{"compound": "In3BN3Sb", "space_group": "No. 156", "method": "r2SCAN+rVV10", "volume [Å³ per atom]": 16.5}
{"compound": "PdAu4", "space_group": "No. 71", "method": "BEEF-vdW", "volume [Å³ per atom]": 18.0}
{"compound": "Sr2TiPtO6", "space_group": "No. 87", "method": "DFT-r2SCAN", "volume [Å³ per atom]": 12.2}
{"compound": "Mn8FeCoZn2", "space_group": "No. 139", "method": "PET-OMat-S (machine-learned potential)", "remark": "not the ground state", "volume [Å³ per atom]": 12.1}
{"compound": "Zn2SSe", "space_group": "No. 31", "method": "DFT-r2SCAN", "volume [Å³ per atom]": 21.1}
{"compound": "InBNP", "space_group": "No. 12", "method": "r2SCAN+rVV10", "volume [Å³ per atom]": 15.4}
{"compound": "BaSi4O9", "space_group": "No. 5", "method": "HISS", "volume [Å³ per atom]": 11.2}
{"compound": "Co2NiGe", "space_group": "No. 123", "method": "HSEsol", "remark": "doubtful", "volume [Å³ per atom]": 11.7}
{"compound": "VTi2Si3C6", "space_group": "P3m1", "system": "at 8 GPa", "method": "WC", "volume [Å³ per atom]": 11.0}
{"compound": "SrCaAl2O5", "space_group": "No. 8", "method": "MACE-MPA-0 (machine-learned potential)", "volume [Å³ per atom]": 12.3}
{"compound": "ZrTiVN3", "space_group": "P3m1", "method": "revTPSS", "volume [Å³ per atom]": 10.1}
{"compound": "La2AgAuO4", "space_group": "P-1", "system": "+1% uniaxial strain along [010]", "method": "DFT-r2SCAN", "volume [Å³ per atom]": 18.3}
{"compound": "AlSI", "space_group": "P21/m", "method": "HSE06+D3(BJ)", "volume [Å³ per atom]": 28.2}
{"compound": "BaSrAu3Ge4As", "space_group": "No. 25", "method": "DFT-r2SCAN", "volume [Å³ per atom]": 22.4}
{"compound": "GeCl2Br2", "space_group": "No. 15", "system": "at 6 GPa", "method": "PBEsol+D3", "volume [Å³ per atom]": 22.7}
{"compound": "CoAg7", "space_group": "No. 225", "method": "DFT-HSE06", "remark": "not the ground state", "volume [Å³ per atom]": 17.2}